Computed values

compound	case	theory	remark	log10 of the rate constant of the reaction from the adsorbed state in s⁻¹ (250 °C)
a-SiO₂ (4.1 OH/nm²)	reaction O-H* + HfCp(NMe2)3 → O-Hf(C5H5)(NMe2)2* + HNMe2 (HfCp(NMe2)3 = (cyclopentadienyl)tris(dimethylamido)hafnium) at a full inhibitor layer of butylphosphonic acid (bound by BuPO3H2 + OH* → PC4H10O3* + H2O; 3.4 per nm²), lateral cell area 1.45 nm², under 10 Pa of gas	transition-state theory on HSE06-D3(BJ)//r2SCAN+rVV10	not checked against measurements; from a constrained structure, not a true saddle; one patch of a glass that a learned potential made; the slab has a lower form; the true top may be higher; with estimated vibrations	-15.9